DFT results

In2P4SnZn in I-4 / r²SCAN, without spin-orbit coupling, averaged at 300 K, over all directions / direction-averaged hole mass: 0.45 m_0
chalcopyrite CdSnP2 in I-42d / r²SCAN, without spin-orbit coupling, averaged at 300 K, over all directions / direction-averaged hole mass: 0.40 m_0